Calculated properties

## Hf3ZrS2Se4Te2 [Cm]
HSE06+D3(BJ) results
volume: 24.6 Å3/atom

## K4Na3LiS2Se2 [Fmm2]
DFT (PBEsol) results
remark: doubtful
directionally averaged hole effective mass (harmonic mean): 1.339 m0

## RbZn2BO3Cl2 [R32]
DFT (PBEsol) results
lowest optical phonon frequency at Γ (imaginary shown as negative): 39.05 cm-1
average ε∞: 2.539
orientationally averaged refractive index in the long-wavelength limit: 1.593
Δn (ne − no): -0.008

## Al3Ni2 [Cmmm]
EAM (force field) results
remark: doubtful: it relaxed to a cell whose proportions differ from the given one's by over 8%
lowest optical phonon frequency at Γ (imaginary shown as negative): 49.51 cm-1